Computed values

## the reaction Rh(CH2CHCH2)3* + O* → Rh(CH2CHCH2)2* + CH2CH(CH2)O* on Rh(100)
harmonic transition-state theory on r2SCAN+rVV10//rev-vdW-DF2 results
remark: the same calculation in rev-vdW-DF2 missed its lab check on barriers; a bond is so stretched that an adsorbate may be little more than its pieces; the barrier may be far too high, as the path may not begin at the reactant's lowest pose; the path may not begin at the reactant's pose; DFT didn't follow the whole path
log10 of the forward rate constant in s⁻¹ at 200 °C, per site at unit coverages: -0.2
log10 of the forward rate constant in s⁻¹ at 300 °C, per site at unit coverages: 1.9
log10 of the forward rate constant in s⁻¹ at 400 °C, per site at unit coverages: 3.4

## the reaction HCOOH* → HCO* + OH* on Ru(0001) precovered with 1.3 hfac per nm², 1.59 nm² cell, hfac: hexafluoroacetylacetonate
harmonic transition-state theory on r2SCAN+rVV10//rev-vdW-DF2 results
remark: the same calculation in rev-vdW-DF2 missed its lab check on clean surfaces' barriers; an adsorbed state may be short-lived
log10 of the rate constant of the forward reaction in s⁻¹ at 200 °C: 8.5
log10 of the rate constant of the forward reaction in s⁻¹ at 300 °C: 9.2
log10 of the rate constant of the forward reaction in s⁻¹ at 400 °C: 9.7